First-principles data

We ran r²SCAN+SOC on B1 NbC and found that its computed bandgap energy is 0.00 eV. When it is measured, the band gap is 0 eV (NaCl type, a metal, no gap).
We ran BEEF-vdW on GaInPdRu (space group Pmmm, #47) (remark: without LO-TO splitting) and found that its highest Γ-point phonon frequency is 217 cm-1.
When SrGeF6 (space group Fm-3m, #225) (+1.2% (111) biaxial strain) is calculated with DD-r²SCANH+SOC, the computed direct band gap is 13.43 eV.
We ran PBEsol on Zn3BeSe3Te (space group R3m, #160) and found that its cell volume per atom is 22.4 Å^3/atom.
When Bi2PtLa (space group P4/nmm, #129) is calculated with rev-vdW-DF2, the computed bandgap energy is 0.00 eV.
We ran optB88-vdW on RbSr2TaO5 (space group Immm) and found that its ΔHf is -3.25 eV/atom.
When Tl3SCl (space group C2/m, #12) is calculated with PBEsol (remark: doubtful: it includes the strain energy of another functional's geometry), the ΔHf is -0.51 eV/atom.
We ran HSE06 on Ga2InSc2N5 (space group C2/m, #12) and found that its computed bandgap energy is 3.15 eV.
When Zr2CO (space group R3m, #160) is calculated with r2SCAN, the (ρλ)_c is 71.04 10⁻¹⁶ Ω m².
When Zn2Pt2La (space group P4/mmm, #123) is calculated with MACE-MPA-0 (machine-learned potential), the lowest optical-branch frequency at the BZ center (negative for an imaginary mode) is 66.65 cm-1.
When ScTeBr (space group C2/m, #12) is calculated with HSE06+D3(BJ), the computed bandgap energy is 1.84 eV.
We ran PBEsol+D3(BJ) on AlCsC2O6 (space group R-3, #148) and found that its cell volume per atom is 12.7 Å^3/atom.